Relaxed structures from a DFT study of these cases:
- a 2-atom Mn cluster on bare MgO(100)
- a single Mn adatom on bare MgO(100)
- a 3-atom Mn cluster on bare MgO(100)
- a 4-atom Mn cluster on bare MgO(100)
- a 5-atom Mn cluster on bare MgO(100)
- a 6-atom Mn cluster on bare MgO(100)

They can include metastable forms and reference structures, such as a clean host or a free molecule. Learned potentials proposed many of the starting structures, and made any amorphous part.

A slab (Mg48Mn6O48, net moment 10 μB), relaxed in r2SCAN+rVV10 with the first 32 atoms held:
102
Lattice="11.8655 0 0 0 11.8655 0 0 0 22.7" pbc="T T F"
O 1.465 1.476 2
O 4.431 1.476 2
O 7.398 1.476 2
O 10.364 1.476 2
Mg 2.948 2.96 2.04
Mg 5.915 2.96 2.04
Mg 8.881 2.96 2.04
Mg 11.847 2.96 2.04
O 1.465 4.443 2
O 4.431 4.443 2
O 7.398 4.443 2
O 10.364 4.443 2
Mg 2.948 5.926 2.04
Mg 5.915 5.926 2.04
Mg 8.881 5.926 2.04
Mg 11.847 5.926 2.04
O 1.465 7.409 2
O 4.431 7.409 2
O 7.398 7.409 2
O 10.364 7.409 2
Mg 2.948 8.892 2.04
Mg 5.915 8.892 2.04
Mg 8.881 8.892 2.04
Mg 11.847 8.892 2.04
O 1.465 10.376 2
O 4.431 10.376 2
O 7.398 10.376 2
O 10.364 10.376 2
Mg 2.948 11.859 2.04
Mg 5.915 11.859 2.04
Mg 8.881 11.859 2.04
Mg 11.847 11.859 2.04
Mg 1.464 1.483 4.112
Mg 4.445 1.49 4.107
Mg 7.397 1.486 4.109
Mg 10.357 1.485 4.119
O 2.942 2.949 4.119
O 11.857 2.948 4.127
O 5.922 2.967 4.098
O 8.88 2.963 4.106
Mg 1.464 4.439 4.127
Mg 4.441 4.441 4.109
Mg 7.4 4.445 4.111
Mg 10.365 4.444 4.126
O 2.95 5.922 4.114
O 5.918 5.925 4.106
O 8.884 5.93 4.122
O 11.848 5.931 4.14
Mg 1.47 7.388 4.119
Mg 4.441 7.402 4.118
Mg 7.399 7.41 4.126
Mg 10.351 7.396 4.125
O 2.95 8.898 4.141
O 5.903 8.902 4.126
O 8.886 8.893 4.14
O 11.841 8.886 4.137
Mg 1.466 10.377 4.12
Mg 4.438 10.374 4.112
Mg 7.394 10.375 4.127
Mg 10.343 10.381 4.119
O 2.946 11.856 4.139
O 5.904 11.853 4.119
O 8.877 11.861 4.114
O 11.853 11.86 4.141
Mg 5.937 0.032 6.215
Mg 8.833 0.037 6.205
Mg 11.796 0.045 6.242
Mg 3.009 0.054 6.203
O 4.465 1.51 6.162
O 7.396 1.495 6.216
O 10.347 1.496 6.2
Mg 2.987 2.982 6.215
Mg 5.925 2.97 6.192
Mg 8.876 2.966 6.202
Mg 11.824 2.977 6.231
O 1.484 4.414 6.213
O 4.45 4.441 6.216
O 7.394 4.439 6.221
O 10.351 4.429 6.214
Mg 2.992 5.878 6.205
Mg 5.921 5.921 6.202
Mg 8.851 5.896 6.221
O 4.451 7.392 6.2
O 7.384 7.396 6.214
Mg 3 8.842 6.243
Mg 5.931 8.87 6.231
Mg 11.825 8.87 6.17
O 1.448 10.359 6.201
O 7.369 10.394 6.213
Mg 11.852 5.843 6.3
O 1.506 7.362 6.253
O 10.35 7.395 6.271
Mg 8.798 8.898 6.3
O 10.317 10.417 6.253
O 1.475 1.484 6.358
O 4.439 10.385 6.357
Mn 1.231 10.142 8.261
Mn 1.394 7.563 8.413
Mn 10.614 7.659 8.445
Mn 10.518 10.305 8.413
Mn 1.677 0.786 8.553
Mn 3.74 10.589 8.555

A slab (Mg48Mn6O48), relaxed in r2SCAN+rVV10 with the first 32 atoms held:
102
Lattice="11.8655 0 0 0 11.8655 0 0 0 22.7" pbc="T T F"
O 1.465 1.476 2
O 4.431 1.476 2
O 7.398 1.476 2
O 10.364 1.476 2
Mg 2.948 2.96 2.04
Mg 5.915 2.96 2.04
Mg 8.881 2.96 2.04
Mg 11.847 2.96 2.04
O 1.465 4.443 2
O 4.431 4.443 2
O 7.398 4.443 2
O 10.364 4.443 2
Mg 2.948 5.926 2.04
Mg 5.915 5.926 2.04
Mg 8.881 5.926 2.04
Mg 11.847 5.926 2.04
O 1.465 7.409 2
O 4.431 7.409 2
O 7.398 7.409 2
O 10.364 7.409 2
Mg 2.948 8.892 2.04
Mg 5.915 8.892 2.04
Mg 8.881 8.892 2.04
Mg 11.847 8.892 2.04
O 1.465 10.376 2
O 4.431 10.376 2
O 7.398 10.376 2
O 10.364 10.376 2
Mg 2.948 11.859 2.04
Mg 5.915 11.859 2.04
Mg 8.881 11.859 2.04
Mg 11.847 11.859 2.04
Mg 1.454 1.487 4.116
Mg 4.433 1.499 4.111
Mg 7.404 1.489 4.123
Mg 10.363 1.478 4.131
O 2.939 2.953 4.127
O 5.918 2.952 4.132
O 8.879 2.955 4.122
O 11.85 2.956 4.122
Mg 7.397 4.445 4.119
Mg 10.362 4.45 4.113
Mg 1.462 4.452 4.114
Mg 4.436 4.452 4.115
O 2.943 5.925 4.103
O 5.919 5.927 4.103
O 8.885 5.926 4.107
O 11.843 5.926 4.107
Mg 1.466 7.406 4.119
Mg 4.427 7.4 4.115
Mg 7.401 7.4 4.114
Mg 10.366 7.402 4.113
O 2.945 8.9 4.132
O 5.923 8.899 4.127
O 8.878 8.896 4.122
O 11.85 8.897 4.122
Mg 1.459 10.364 4.123
Mg 4.429 10.353 4.111
Mg 7.409 10.365 4.117
Mg 10.366 10.374 4.131
O 2.941 11.861 4.14
O 5.922 11.856 4.14
O 8.868 11.856 4.148
O 11.86 11.861 4.147
O 4.414 1.499 6.2
O 10.365 1.498 6.216
Mg 8.901 3 6.219
Mg 11.814 3.006 6.211
Mg 2.953 3.056 6.227
O 1.453 4.457 6.209
O 4.428 4.473 6.19
O 7.411 4.459 6.205
O 10.363 4.457 6.221
Mg 2.945 5.929 6.206
Mg 5.917 5.923 6.206
Mg 8.88 5.924 6.204
Mg 11.848 5.928 6.204
O 1.451 7.393 6.205
O 4.434 7.379 6.19
O 7.41 7.395 6.209
O 10.366 7.395 6.221
Mg 5.91 8.795 6.227
Mg 8.914 8.846 6.211
Mg 11.827 8.852 6.219
O 4.448 10.353 6.2
O 10.364 10.354 6.216
Mg 2.948 11.856 6.179
Mg 5.914 11.861 6.179
Mg 8.943 0 6.277
O 1.451 1.51 6.317
O 7.409 1.488 6.288
Mg 5.913 3.05 6.288
Mg 2.949 8.803 6.286
O 7.413 10.342 6.316
O 1.454 10.365 6.287
Mg 11.786 11.852 6.277
Mn 4.404 1.317 8.339
Mn 4.458 10.533 8.338
Mn 7.063 1.306 8.448
Mn 1.689 1.381 8.439
Mn 1.8 10.545 8.45
Mn 7.174 10.472 8.439

A slab (Mg48Mn6O48), relaxed in r2SCAN+rVV10 with the first 32 atoms held:
102
Lattice="11.8655 0 0 0 11.8655 0 0 0 22.7" pbc="T T F"
O 1.465 1.476 2
O 4.431 1.476 2
O 7.398 1.476 2
O 10.364 1.476 2
Mg 2.948 2.96 2.04
Mg 5.915 2.96 2.04
Mg 8.881 2.96 2.04
Mg 11.847 2.96 2.04
O 1.465 4.443 2
O 4.431 4.443 2
O 7.398 4.443 2
O 10.364 4.443 2
Mg 2.948 5.926 2.04
Mg 5.915 5.926 2.04
Mg 8.881 5.926 2.04
Mg 11.847 5.926 2.04
O 1.465 7.409 2
O 4.431 7.409 2
O 7.398 7.409 2
O 10.364 7.409 2
Mg 2.948 8.892 2.04
Mg 5.915 8.892 2.04
Mg 8.881 8.892 2.04
Mg 11.847 8.892 2.04
O 1.465 10.376 2
O 4.431 10.376 2
O 7.398 10.376 2
O 10.364 10.376 2
Mg 2.948 11.859 2.04
Mg 5.915 11.859 2.04
Mg 8.881 11.859 2.04
Mg 11.847 11.859 2.04
Mg 1.461 1.478 4.119
Mg 4.414 1.492 4.123
Mg 7.407 1.488 4.122
Mg 10.372 1.48 4.118
O 5.918 2.945 4.146
O 2.948 2.961 4.118
O 8.876 2.954 4.124
O 11.843 2.967 4.105
Mg 1.459 4.449 4.111
Mg 4.427 4.448 4.121
Mg 7.4 4.447 4.12
Mg 10.37 4.447 4.113
O 2.942 5.928 4.107
O 5.916 5.927 4.11
O 8.886 5.925 4.108
O 11.847 5.927 4.108
Mg 1.461 7.406 4.114
Mg 4.425 7.403 4.119
Mg 7.401 7.401 4.117
Mg 10.373 7.402 4.11
O 2.954 8.896 4.125
O 5.917 8.907 4.144
O 8.879 8.894 4.119
O 11.847 8.885 4.106
Mg 1.463 10.375 4.121
Mg 4.416 10.366 4.123
Mg 7.41 10.364 4.118
Mg 10.374 10.372 4.117
O 2.966 11.858 4.149
O 8.864 11.858 4.146
O 11.844 11.858 4.107
O 5.917 11.857 4.165
O 1.436 1.494 6.189
O 10.379 1.492 6.21
Mg 2.889 3.013 6.213
Mg 8.926 3.004 6.212
Mg 11.847 2.964 6.201
O 1.45 4.457 6.218
O 4.417 4.468 6.204
O 7.414 4.459 6.211
O 10.372 4.451 6.224
Mg 2.942 5.927 6.203
Mg 5.912 5.924 6.207
Mg 8.887 5.922 6.201
Mg 11.849 5.926 6.2
O 1.456 7.4 6.224
O 4.417 7.391 6.208
O 7.414 7.39 6.211
O 10.376 7.397 6.221
Mg 2.901 8.85 6.227
Mg 8.939 8.838 6.194
Mg 11.852 8.888 6.203
O 1.444 10.359 6.198
O 10.382 10.36 6.207
Mg 5.901 11.864 6.187
Mg 11.851 11.86 6.21
O 4.404 1.528 6.257
O 7.428 1.494 6.305
Mg 5.914 3.068 6.275
Mg 5.911 8.78 6.25
O 4.421 10.34 6.291
O 7.438 10.336 6.298
Mg 2.837 11.859 6.303
Mg 8.993 11.861 6.256
Mn 7.165 1.217 8.322
Mn 4.452 1.432 8.274
Mn 7.31 10.449 8.323
Mn 4.664 10.547 8.305
Mn 2.77 11.81 9.542
Mn 5.689 0.147 10.091

A slab (Mg48Mn6O48), relaxed in PBEsol with the first 32 atoms held:
102
Lattice="11.8655 0 0 0 11.8655 0 0 0 22.7" pbc="T T F"
O 1.465 1.476 2
O 4.431 1.476 2
O 7.398 1.476 2
O 10.364 1.476 2
Mg 2.948 2.96 2.04
Mg 5.915 2.96 2.04
Mg 8.881 2.96 2.04
Mg 11.847 2.96 2.04
O 1.465 4.443 2
O 4.431 4.443 2
O 7.398 4.443 2
O 10.364 4.443 2
Mg 2.948 5.926 2.04
Mg 5.915 5.926 2.04
Mg 8.881 5.926 2.04
Mg 11.847 5.926 2.04
O 1.465 7.409 2
O 4.431 7.409 2
O 7.398 7.409 2
O 10.364 7.409 2
Mg 2.948 8.892 2.04
Mg 5.915 8.892 2.04
Mg 8.881 8.892 2.04
Mg 11.847 8.892 2.04
O 1.465 10.376 2
O 4.431 10.376 2
O 7.398 10.376 2
O 10.364 10.376 2
Mg 2.948 11.859 2.04
Mg 5.915 11.859 2.04
Mg 8.881 11.859 2.04
Mg 11.847 11.859 2.04
O 11.854 0.004 4.141
Mg 1.462 1.483 4.12
Mg 4.437 1.502 4.128
Mg 7.424 1.51 4.115
Mg 10.372 1.48 4.14
O 5.923 2.968 4.125
O 8.905 2.974 4.114
Mg 1.47 4.439 4.145
Mg 4.439 4.444 4.147
Mg 10.37 4.448 4.13
Mg 7.402 4.454 4.131
O 2.944 5.917 4.126
O 5.919 5.935 4.127
O 8.884 5.934 4.128
O 11.844 5.919 4.127
Mg 1.46 7.397 4.13
Mg 4.423 7.406 4.146
Mg 7.393 7.412 4.146
Mg 10.358 7.404 4.131
O 2.94 8.884 4.126
O 11.824 8.878 4.114
Mg 1.439 10.343 4.116
Mg 4.425 10.351 4.13
Mg 7.401 10.369 4.116
Mg 10.356 10.372 4.14
O 8.874 11.846 4.142
O 2.945 0.002 4.156
O -0.001 2.947 4.15
O 2.94 2.941 4.167
O 5.922 8.912 4.168
O 8.863 8.905 4.151
O 5.919 11.848 4.157
Mg 6.042 0.127 6.187
O 7.476 1.528 6.173
O 4.517 1.574 6.219
Mg 8.905 2.982 6.221
O 4.452 4.471 6.247
Mg 2.949 5.921 6.236
Mg 5.913 5.93 6.236
Mg 8.884 5.93 6.232
Mg 11.845 5.921 6.231
O 4.41 7.382 6.247
Mg 11.823 8.87 6.221
O 1.389 10.323 6.176
O 4.343 10.278 6.229
Mg 2.821 11.731 6.188
Mg 8.927 0.04 6.262
O 10.385 1.484 6.263
Mg 2.973 3.041 6.332
Mg 5.99 3.033 6.308
Mg 11.832 2.979 6.26
O 1.459 4.441 6.263
O 10.37 4.448 6.263
O 7.425 4.472 6.256
O 1.438 7.38 6.255
O 7.403 7.411 6.264
O 10.358 7.403 6.264
Mg 2.872 8.818 6.296
Mg 5.887 8.81 6.331
Mg 8.897 8.872 6.261
O 10.344 10.368 6.263
Mg 11.803 11.814 6.26
O 1.427 1.451 6.468
O 7.437 10.399 6.475
Mn 4.335 1.047 8.022
Mn 4.539 10.823 8.029
Mn 2.223 1.169 8.426
Mn 6.653 10.691 8.41
Mn 5.691 0.735 9.671
Mn 3.237 11.171 9.717

A slab (Mg48Mn6O48), relaxed in rev-vdW-DF2 with the first 32 atoms held:
102
Lattice="11.8655 0 0 0 11.8655 0 0 0 22.7" pbc="T T F"
O 1.465 1.476 2
O 4.431 1.476 2
O 7.398 1.476 2
O 10.364 1.476 2
Mg 2.948 2.96 2.04
Mg 5.915 2.96 2.04
Mg 8.881 2.96 2.04
Mg 11.847 2.96 2.04
O 1.465 4.443 2
O 4.431 4.443 2
O 7.398 4.443 2
O 10.364 4.443 2
Mg 2.948 5.926 2.04
Mg 5.915 5.926 2.04
Mg 8.881 5.926 2.04
Mg 11.847 5.926 2.04
O 1.465 7.409 2
O 4.431 7.409 2
O 7.398 7.409 2
O 10.364 7.409 2
Mg 2.948 8.892 2.04
Mg 5.915 8.892 2.04
Mg 8.881 8.892 2.04
Mg 11.847 8.892 2.04
O 1.465 10.376 2
O 4.431 10.376 2
O 7.398 10.376 2
O 10.364 10.376 2
Mg 2.948 11.859 2.04
Mg 5.915 11.859 2.04
Mg 8.881 11.859 2.04
Mg 11.847 11.859 2.04
Mg 1.45 1.496 4.139
Mg 4.431 1.505 4.123
Mg 7.413 1.495 4.137
O 2.944 5.926 4.136
O 5.918 5.926 4.136
O 8.885 5.926 4.142
O 11.843 5.926 4.141
Mg 4.432 10.347 4.123
Mg 1.45 10.356 4.137
Mg 7.413 10.356 4.139
Mg 10.364 1.479 4.171
O 2.943 2.95 4.162
O 5.919 2.95 4.162
O 8.88 2.955 4.157
O 11.848 2.954 4.159
Mg 1.462 4.448 4.153
Mg 7.401 4.449 4.153
Mg 10.364 4.447 4.152
Mg 4.431 4.451 4.152
Mg 1.462 7.403 4.152
Mg 4.432 7.401 4.151
Mg 7.4 7.403 4.154
Mg 10.364 7.405 4.152
O 2.943 8.902 4.162
O 5.92 8.902 4.161
O 8.88 8.897 4.159
O 11.848 8.897 4.157
Mg 10.364 10.373 4.171
O 2.942 11.859 4.15
O 5.921 11.859 4.15
O 8.868 11.858 4.179
O 11.86 11.859 4.179
O 4.431 1.491 6.24
O 4.432 10.361 6.24
Mg 2.895 11.857 6.167
Mg 5.969 11.86 6.167
O 10.364 1.487 6.296
Mg 5.921 3.05 6.333
Mg 8.899 2.991 6.303
Mg 11.828 2.992 6.304
Mg 2.944 3.051 6.335
O 1.454 4.457 6.273
O 4.431 4.467 6.255
O 7.41 4.458 6.271
O 10.364 4.452 6.29
Mg 2.945 5.926 6.272
Mg 5.918 5.926 6.272
Mg 8.883 5.926 6.274
Mg 11.845 5.926 6.274
O 1.453 7.393 6.271
O 4.431 7.385 6.255
O 7.409 7.394 6.274
O 10.364 7.4 6.291
Mg 2.942 8.801 6.332
Mg 5.919 8.801 6.338
Mg 8.9 8.86 6.304
Mg 11.829 8.86 6.303
O 10.365 10.365 6.296
Mg 8.929 11.86 6.336
Mg 11.798 11.858 6.337
O 1.454 1.491 6.373
O 7.408 1.491 6.365
O 1.454 10.36 6.365
O 7.409 10.362 6.372
Mn 4.438 1.083 8.174
Mn 4.425 10.769 8.174
Mn 2.051 1.241 8.559
Mn 6.805 1.236 8.567
Mn 2.057 10.62 8.563
Mn 6.812 10.615 8.56

A slab (Mg48Mn6O48), relaxed in PBEsol with the first 32 atoms held:
102
Lattice="11.8655 0 0 0 11.8655 0 0 0 22.7" pbc="T T F"
O 1.465 1.476 2
O 4.431 1.476 2
O 7.398 1.476 2
O 10.364 1.476 2
Mg 2.948 2.96 2.04
Mg 5.915 2.96 2.04
Mg 8.881 2.96 2.04
Mg 11.847 2.96 2.04
O 1.465 4.443 2
O 4.431 4.443 2
O 7.398 4.443 2
O 10.364 4.443 2
Mg 2.948 5.926 2.04
Mg 5.915 5.926 2.04
Mg 8.881 5.926 2.04
Mg 11.847 5.926 2.04
O 1.465 7.409 2
O 4.431 7.409 2
O 7.398 7.409 2
O 10.364 7.409 2
Mg 2.948 8.892 2.04
Mg 5.915 8.892 2.04
Mg 8.881 8.892 2.04
Mg 11.847 8.892 2.04
O 1.465 10.376 2
O 4.431 10.376 2
O 7.398 10.376 2
O 10.364 10.376 2
Mg 2.948 11.859 2.04
Mg 5.915 11.859 2.04
Mg 8.881 11.859 2.04
Mg 11.847 11.859 2.04
Mg 1.465 1.476 4.142
Mg 4.4 1.501 4.127
Mg 7.409 1.492 4.127
Mg 10.372 1.48 4.134
O 2.944 2.966 4.132
O 8.873 2.952 4.143
O 11.841 2.967 4.12
Mg 1.46 4.447 4.126
Mg 4.425 4.448 4.138
Mg 7.398 4.444 4.137
Mg 10.368 4.444 4.13
O 2.942 5.93 4.121
O 5.916 5.927 4.125
O 8.885 5.923 4.125
O 11.847 5.926 4.124
Mg 1.466 7.409 4.132
Mg 4.424 7.405 4.136
Mg 7.401 7.401 4.136
Mg 10.374 7.4 4.124
O 2.956 8.896 4.142
O 8.881 8.892 4.137
O 11.848 8.884 4.121
Mg 1.469 10.377 4.142
Mg 4.41 10.364 4.133
Mg 7.415 10.356 4.117
Mg 10.376 10.37 4.134
O 11.843 11.858 4.122
O 5.917 2.944 4.157
O 5.921 8.908 4.16
O 2.967 11.86 4.164
O 5.92 11.858 4.153
O 8.862 11.856 4.165
Mg 5.864 0.027 6.135
O 1.426 1.496 6.222
O 10.375 1.491 6.247
Mg 11.844 2.965 6.225
O 4.418 4.476 6.236
Mg 2.941 5.93 6.228
Mg 5.91 5.923 6.231
Mg 8.887 5.916 6.228
Mg 11.851 5.924 6.227
O 4.416 7.391 6.245
O 7.412 7.384 6.248
Mg 8.952 8.826 6.238
Mg 11.859 8.885 6.225
O 1.444 10.353 6.232
O 10.392 10.359 6.24
Mg 11.855 11.859 6.23
Mg 8.999 -0.001 6.289
O 7.412 1.489 6.342
O 4.396 1.556 6.269
Mg 2.889 3.013 6.263
Mg 8.916 2.993 6.253
Mg 5.909 3.067 6.309
O 10.368 4.447 6.26
O 1.448 4.46 6.252
O 7.411 4.452 6.252
O 1.46 7.402 6.261
O 10.381 7.39 6.255
Mg 5.897 8.777 6.289
Mg 2.914 8.865 6.278
O 4.441 10.347 6.312
O 7.47 10.308 6.322
Mg 2.828 11.852 6.393
Mn 4.492 1.357 8.234
Mn 7.202 10.556 8.167
Mn 7.012 0.971 8.277
Mn 4.885 10.737 8.276
Mn 3.135 11.732 9.441
Mn 5.692 0.214 10.043

A slab (Mg48Mn6O48), relaxed in rev-vdW-DF2 with the first 32 atoms held:
102
Lattice="11.8655 0 0 0 11.8655 0 0 0 22.7" pbc="T T F"
O 1.465 1.476 2
O 4.431 1.476 2
O 7.398 1.476 2
O 10.364 1.476 2
Mg 2.948 2.96 2.04
Mg 5.915 2.96 2.04
Mg 8.881 2.96 2.04
Mg 11.847 2.96 2.04
O 1.465 4.443 2
O 4.431 4.443 2
O 7.398 4.443 2
O 10.364 4.443 2
Mg 2.948 5.926 2.04
Mg 5.915 5.926 2.04
Mg 8.881 5.926 2.04
Mg 11.847 5.926 2.04
O 1.465 7.409 2
O 4.431 7.409 2
O 7.398 7.409 2
O 10.364 7.409 2
Mg 2.948 8.892 2.04
Mg 5.915 8.892 2.04
Mg 8.881 8.892 2.04
Mg 11.847 8.892 2.04
O 1.465 10.376 2
O 4.431 10.376 2
O 7.398 10.376 2
O 10.364 10.376 2
Mg 2.948 11.859 2.04
Mg 5.915 11.859 2.04
Mg 8.881 11.859 2.04
Mg 11.847 11.859 2.04
Mg 4.405 1.497 4.146
Mg 7.408 1.491 4.144
Mg 10.372 1.48 4.15
O 2.946 2.965 4.147
O 11.841 2.967 4.136
Mg 1.46 4.448 4.141
Mg 10.367 4.445 4.145
O 2.942 5.93 4.138
O 5.917 5.927 4.141
O 8.885 5.923 4.141
O 11.847 5.926 4.14
Mg 1.465 7.409 4.148
Mg 10.373 7.401 4.14
O 11.848 8.885 4.138
Mg 4.413 10.365 4.149
Mg 7.413 10.358 4.136
Mg 10.375 10.371 4.149
O 11.843 11.858 4.138
Mg 1.463 1.477 4.156
O 5.918 2.944 4.174
O 8.874 2.952 4.159
Mg 4.426 4.448 4.154
Mg 7.398 4.445 4.154
Mg 4.424 7.405 4.153
Mg 7.401 7.401 4.151
O 2.956 8.897 4.158
O 5.919 8.909 4.177
O 8.88 8.892 4.152
Mg 1.467 10.376 4.157
O 2.967 11.858 4.18
O 5.92 11.857 4.182
O 8.862 11.857 4.178
Mg 5.881 0.017 6.192
O 1.431 1.495 6.248
Mg 8.989 -0.001 6.312
O 4.397 1.544 6.305
O 10.374 1.489 6.275
Mg 2.891 3.013 6.289
Mg 8.916 2.993 6.286
Mg 11.845 2.965 6.261
Mg 5.91 3.061 6.341
O 10.368 4.447 6.289
O 1.449 4.459 6.279
O 4.419 4.472 6.262
O 7.41 4.452 6.279
Mg 2.942 5.929 6.266
Mg 5.91 5.923 6.267
Mg 8.887 5.918 6.265
Mg 11.85 5.925 6.264
O 1.46 7.403 6.29
O 4.417 7.393 6.273
O 7.412 7.388 6.273
O 10.38 7.392 6.282
Mg 5.901 8.783 6.319
Mg 8.946 8.831 6.268
Mg 2.914 8.863 6.308
Mg 11.856 8.886 6.263
O 1.446 10.356 6.26
O 10.386 10.361 6.268
Mg 11.853 11.859 6.266
O 7.416 1.486 6.378
O 4.438 10.35 6.359
O 7.46 10.321 6.355
Mg 2.837 11.854 6.402
Mn 4.46 1.378 8.305
Mn 7.228 10.514 8.265
Mn 7.027 1.032 8.371
Mn 4.857 10.723 8.365
Mn 3.03 11.734 9.513
Mn 5.649 0.253 10.156
